Computed values

gas-phase protolysis TaH3Cp2 + N2H4 → TaH2(NH2NH)Cp2 + H2 by PBE0-D3(BJ)//ωB97X-D3(BJ) (remark: the same calculation in ωB97M-V missed its lab check on transition metals' reaction enthalpies) → ΔH_rxn at 298 K 20.6 kJ mol⁻¹
Ru2Al3 (I4/mmm), vacancy-assisted titanium migration, substitutional on the Al site, paired with V_Al by RPBE on r²SCAN geometries (remark: the same calculation in r2SCAN missed its lab check; a lower, disordered structure isn't counted; an upper bound) → Q at fixed vacancy concentration 0.86 eV
intermediate of the gas-phase ligand exchange Cu(dmap)2 + SiH3N(CH3)2 → Cu(N(CH3)2)(dmap) + SiH3OCH(CH2N(CH3)2)(CH3), doublet, with both the old and the new bonds; dmap: 1-dimethylamino-2-propoxide by PBE0-D3(BJ)//ωB97X-D3(BJ) (remark: not checked against measurements) → ΔH(298 K) relative to separated reactants -37.8 kJ mol⁻¹
Sn occupying an interfacial Si site in the coincidence-matched Si-terminated CoSi2(111)/β-Si3N4(0001) heterostructure, 0.49 nm² of interface per solute atom, surface cell ratio 4:1, relative rotation 0°, residual Si3N4 strain -1.2% / -1.2% by DFT-r2SCAN (remark: not checked against measurements; an idealized interface, with no sites tried inside the Si3N4; depends on the coverage, as the cell is narrow; the fracture surfaces are metastable; includes a transfer of charge that parted faces wouldn't have) → ΔE_seg (substitutional site in bulk CoSi2 → Si3N4 fracture surface, < 0 if bound) -0.98 eV
second transition state in the aqueous cleavage of the Ge-O bond of Ge(OH)3-OSiH3 (a cluster model of SiGe's oxide) by HF2⁻, 4 further explicit waters, etchant at 1 mol/L, associative path; at this point: Ge-O breaks and H transfer by B3LYP-D4/C-PCM → r(Ge–O_leaving) 2.224 Å, unsigned wavenumber of the imaginary mode 60 cm-1
V_N + F near the Al2SiO5/GaN(0001) interface, at a depth of 0.8 Å in GaN, measured from interface 2 between its N face (000-1) and Al2SiO5 by DFT-HSE06 (remark: one site in one model) → total spin magnetisation in charge state +1 1 Bohr magnetons, closest-neighbor bond length of the F atom, to Si, charge state +1 1.656 Å, IAO-based partial atomic charge on F at total charge +1 -0.47 e, maximum on-site spin moment from Hirshfeld partitioning, on Ga, charge state +1 0.23 Bohr magnetons
BPSG oxide with atomic ratios B/Si = 3/14 and P/Si = 2/14 (simulation cell Si28B6P4O75), reaction Si-O + H2S → Si-SH + H-O of one molecule with one Si-O bond, for one representative 1.61 Å Si–O bond, attacked Si coordinated by 4 O, leaving O by 2 Si, Si–O–Si angle 150° by r²SCAN+rVV10 (remark: the glass is a bond-switching model) → calculated band gap at Γ of the host cell before the molecule is added 5.61 eV, calculated HOMO–LUMO gap of the reactant-complex cell at Γ 4.70 eV, calculated Γ-point band gap of the cell at the transition state 4.95 eV, calculated Γ–Γ gap of the periodic cell in the product configuration 5.35 eV
wurtzite AlN co-doped with Mg (25% of cation sites) and Ge (25% of cation sites), zero pressure, single Al24Mg12Ge12N48 SQS realization, lowest switching path found with all atoms free to move independently, 48 f.u. by r²SCAN+rVV10 → transition-state cell volume normalised by the number of cation sites 22.47 Å^3, c/a ratio in the transition-state geometry 1.608, calculated E_g (at the transition state) 2.30 eV
Ca single atom on defective free-standing 1H-MoSe2 monolayer with one missing Mo atom by HSE06+rVV10 on r²SCAN+rVV10 geometries (remark: not checked against measurements; leaving the opening costs more) → energy barrier for passing through the monolayer from its lowest-energy site 2.22 eV
SiMe3(NMe2) adsorbed on hydroxylated α-Al2O3(1-102), with 4.1 terminal OH and 4.1 bridging OH per nm², 0.82 intact molecules per nm² by r²SCAN+rVV10 (remark: not checked against measurements) → adsorption energy E_ads (negative = exothermic) -0.82 eV
monoclinic gallium oxide, rhodium on the gallium site (RhGa), charge +2, spin 1, on the Ga site with 6 O at a mean 2.00 Å, about Cs symmetry, nucleus: Rh with 6 O at 1.91 to 2.01 Å, part of the defect and with the most spin by r²SCAN on HSE06 geometries → spin-up minus spin-down electron count in the atom's Voronoi cell 0.995 electrons
thermal ALD of CoSi2 on Co/Si-terminated CoSi2(110) from CoCp(CO)2, then Si2H6, doses: 10 Pa for 2 s then 100 Pa for 10 s, with 5 s purges by a mean-field microkinetic model on rev-vdW-DF2 (worse than guessing on published processes) (remark: this model missed its lab check; the precursor already loosens a ligand as it lands; the model has no sink for the precursor's carbon, so any that stays limits growth; no growth of CoSi2, with solid C favoured; that may be false, as this functional puts deposition too far uphill) → net Co deposition per ALD cycle at 200 °C 0.00 atoms/nm², net Si deposition per ALD cycle at 200 °C 0.00 atoms/nm², net Co deposition per ALD cycle at 300 °C 0.00 atoms/nm², net Si deposition per ALD cycle at 300 °C 0.00 atoms/nm², net Co deposition per ALD cycle at 400 °C 0.00 atoms/nm², net Si deposition per ALD cycle at 400 °C 0.00 atoms/nm²
HI* → H* + I*, NiAl(110), Al/Ni-terminated, 7.5 I·nm⁻² pre-adsorbed, periodic surface cell of 0.94 square nanometres by harmonic transition-state theory on rev-vdW-DF2 (remark: this method missed its lab check on clean surfaces' barriers; the layer rearranges into a higher form than its reference, and a lower one may exist; the barrier may be too high, as the path starts above the reactants' lowest state) → log₁₀(k_−1/s⁻¹), reverse step, per site with θ = 1 for each reacting adsorbate, T = 300 °C 7.6
non-crystalline HfAl2O5, one Ne atom, at one cell's bottleneck, in a ring of 4 Al, 1 Hf and 5 O atoms, centred 1.87 Å from the nearest atom of the undisturbed glass, closest contact Ne to O 2.19 Å by rev-vdW-DF2 on r²SCAN+rVV10 geometries (remark: not checked against measurements; a learned potential made the glass; the top is approximate, as no saddle converged) → activation energy for permeation, from the gas phase to the top of the easiest path through the glass 2.07 eV, E_TS − E_min for diffusion (TS: highest point of the easiest path through the glass, min: lowest-energy site) 1.13 eV
GaAs (gallium arsenide), silicon on the gallium site paired with copper on the gallium site (SiGa–CuGa), defect charge -1, Cs point symmetry by HSE06 at r²SCAN's lattice → Si–As separation averaged over 4 neighbours of the defect's silicon atom (64-site supercell, single-k-point sampling) 2.393 Å
protolytic elimination of HF from RuOF3I + HI to form RuOF2I2 in the gas phase by ωB97X-D3(BJ) → entropy of reaction at 298 K and 1 bar -5.1 J/(mol K), zero-point energy correction to the reaction enthalpy 5.5 kJ mol⁻¹
silicon and cerium co-doped o-HfO2 (Pbcn), dopant contents 6.25% Si and 6.25% Ce of cation sites, zero external stress, random alloy modelled by one Hf28Si2Ce2O64 SQS by r²SCAN+rVV10 (remark: not checked against measurements) → energy difference from the polar Pca2_1 phase, E − E(Pca2_1) 34.2 meV per formula unit
substitutional Zr impurity at a lattice site 4.6 Å beneath the (111) surface of Pt by rev-vdW-DF2 → signed vertical distance of Zr above the clean slab's top atoms -4.52 Å, displacement Δr of Zr from its nominal lattice site 0.05 Å, nearest-neighbor Zr–Pt distance 2.77 Å, Bader charge on Zr 1.79 e, max. host atom displacement 0.08 Å
diamond cubic Si (Fd-3m), Au on Si's site next to Se on Si's site, charge +1, spin 1, about C3v symmetry, nucleus: Si with 4 Si at 2.35 to 2.36 Å, 5.92 Å from the atom with the most spin, mean of 6 alike by r²SCAN on HSE06 geometries (remark: the ground state is unsure; the isotropic part lacks core polarization) → Si-29 contact hyperfine constant -12.9 MHz, anisotropic ²⁹Si hyperfine constant b (A∥ = a + 2b) -2.37 MHz
O adatom on Ru(0001) precovered with 5.9 Cl atoms per nm², periodic surface cell of 1.02 square nanometres by r²SCAN+rVV10//rev-vdW-DF2 (remark: the same calculation in rev-vdW-DF2 missed its lab check on clean surfaces) → reaction energy of formation from gaseous H2O and gaseous H2 -0.16 eV, E_ads − E_ads(clean surface), positive if weaker 0.56 eV
reaction Rh(EtCp)(cod)* → Rh(cod)* + (EtCp)* on Rh(111) precovered with 7.6 O per nm², 1.57 nm² cell, cod: 1,5-cyclooctadiene by harmonic transition-state theory on r²SCAN+rVV10//rev-vdW-DF2 (remark: the same calculation in rev-vdW-DF2 missed its lab check on clean surfaces' barriers; includes a transfer of charge that depends on the cell, and is probably overstated; the layer has a lower arrangement that the search missed; the layer rearranges into a higher form than its reference, and a lower one may exist; the search may have missed a lower arrangement of the layer; the saddle is mainly another motion than the bond's breaking; the slab's lower magnetic state isn't used; may be too fast, as any rise to the separated fragments isn't counted) → decadic logarithm of the forward rate coefficient in s⁻¹ at 200 °C 2.2, decadic logarithm of the forward rate coefficient in s⁻¹ at 300 °C 3.9, decadic logarithm of the forward rate coefficient in s⁻¹ at 400 °C 5.1
a-In-Ga-O (cation ratio In:Ga = 2:1), O atom (bonded to 3 In and 1 Ga; 2.74 Å from the defect) at an O vacancy with one H 4.1 Å away (charge -1; as H on metal; the missing O was bonded to 1 In and 2 Ga; the metals nearest to the vacant site are In at 1.6 Å, In at 1.6 Å, In at 2.9 Å, In at 3.2 Å and Ga at 3.5 Å) by HSE06 on r²SCAN geometries (remark: such values missed their lab check; a learned potential made the glass; metals trap two of the electrons, and in HSE06 such forms are almost never as stable as charge +1) → C_Q(¹⁷O) 1.75 MHz
reaction ZrCpCl3* + SiI3* → ZrCpCl2* + SiClI3* on Si-terminated ZrSi2(021) (axes c < a < b) by RPBE//rev-vdW-DF2 (remark: this method puts whole depositions too far uphill) → reaction energy for separately adsorbed reactants and products 0.69 eV
Si0.5Ge0.5(100)-2×1 with one Cl saturating the dangling bond of each dimer atom, etch step (*Ge)2GeCl2 + HCl(g) → (*Ge)GeCl3 + *GeH (HCl breaking the Ge-Ge back bond; once the site has reacted with 1 HCl), target Ge starting with two Ge–Cl bonds (2.17, 2.18 Å) and two Ge–Ge bonds (2.45, 2.46 Å), 2.46 Å bond severed, in-plane cell area 1.22 nm² by r²SCAN+rVV10 (remark: includes the strain of a crowded layer; one random arrangement of the alloy) → difference in outward supercell dipole between the transition state and the starting surface (TS minus surface) 0.13 e Å, Hirshfeld charge on the reacting Cl atom at the transition state 0.04 e, Hirshfeld charge on the reacting H atom at the transition state 0.03 e, out-of-plane dipole change per cell with the reaction products still adsorbed (relative to the surface before reaction, positive outwards) -0.01 e Å
amorphous In-Zn oxide (In:Zn = 1:2), O atom (neighbours Zn at 1.91 Å (which has 4 O), Zn at 1.96 Å (4 O), Zn at 2.00 Å (4 O), In at 2.18 Å (5 O)), defect-free, quenched sample 1, 1 eV broadening, energy scale calibrated to ZnO's measured peak by r²SCAN with a full core hole (remark: such values missed their lab check; a learned potential made the glass) → O K-edge XANES onset energy at σ = 0.25 Mb 532.01 eV, E_centroid (O K-edge XAS, 528–548 eV) 538.62 eV, oxygen K-edge absorption peak energy (1st of 2 peaks) 534.7 eV, O K-edge NEXAFS peak energy (2nd peak out of 2) 536.9 eV
a-Ga-Zn-O (cation ratio Ga:Zn = 1:1), Zn atom (bonded to 4 O; to 5 O without the defect; 3.76 Å from the defect) at interstitial H (charge -1; as H on metal; nearest metals Ga at 1.5 Å, Zn at 2.1 Å, Ga at 2.7 Å, Zn at 2.9 Å and Ga at 3.1 Å) by HSE06 on r²SCAN geometries (remark: such values missed their lab check; a learned potential made the glass; usually not the lowest form at this charge; includes a lasting rearrangement of the glass) → C_Q(⁶⁷Zn) 43.8 MHz
CoSi (cobalt monosilicide) (P213), B20 structure, tensile strain along [111] with all other stress components zero by DFT-r2SCAN → relative change in volume ΔV/V_0 under 30% tensile strain 13.4 %
4H-silicon carbide, fluorine interstitial paired with magnesium on the silicon site (F_i–Mg_Si), minimum-energy configuration at every charge state by HSEsol (remark: not checked against measurements) → relaxation volume ΔV_rel of the 0 charge state 14.9 Å^3, slope of the defect formation energy versus biaxial strain in the (001) plane (tensile positive) for charge state 0 -322 meV/%, dE_f/dε for uniaxial stress ∥ [100] (ε > 0 in tension, q = 0, min. over orientations) -148 meV/%, rate of change of the formation energy with uniaxial-stress tensile strain along [100], q = 0, highest value over orientations -115 meV/%
180° ferroelectric domain wall parallel to (010) in the polar orthorhombic (Pca2_1) phase of ZrO2, in-register polar layers with reversed tetragonal pattern (locally Pbca), a strained +3%, b strained 0% by HSE06 on r²SCAN+rVV10 geometries (remark: not checked against measurements) → domain wall formation energy per unit area 54.1 mJ/m²
amorphous InGaZnO4 surface model (OH coverage = 6.9 nm⁻²), band of the Ga-O stretch of OH bonded to Ga (the higher in wavenumber of 2 such; one mode per cell) at the reacting site before the step O-H* + Si(OEt)4 → O-Si(OEt)3* + EtOH, slab model with a cell area of 1.2 nm² by DFT-PBEsol (remark: such values missed their lab check in r2SCAN+rVV10; one small patch, and a learned potential made the glass) → harmonic wavenumber 669 cm-1
reaction Al(dmap)* → Al* + dmap* on Al/Cu-terminated η2-CuAl(001) (axes b < c < a), dmap: 1-dimethylamino-2-propoxide by harmonic transition-state theory on optB88-vdW//rev-vdW-DF2 (remark: the same calculation in rev-vdW-DF2 missed its lab check on barriers; DFT didn't follow the whole path) → decadic logarithm of the forward rate coefficient in s⁻¹ at 200 °C 0.4, decadic logarithm of the forward rate coefficient in s⁻¹ at 300 °C 2.6, decadic logarithm of the forward rate coefficient in s⁻¹ at 400 °C 4.2, log₁₀(k_−1/s⁻¹), reverse step, per site with θ = 1 for each reacting adsorbate, T = 300 °C 4.1
bimolecular gas-phase exchange Pt(CH2CHCH2)2 + SiCl(CH3)3 → Pt(CH2CHCH2)Cl + Si(CH2CHCH2)(CH3)3 by ωB97M-V//ωB97X-D3(BJ) (remark: not checked against measurements; part of the path wasn't followed, so the barrier may be higher) → enthalpy of the singlet transition state for step 1 of 2 relative to the separated reactants at 298 K 95.1 kJ mol⁻¹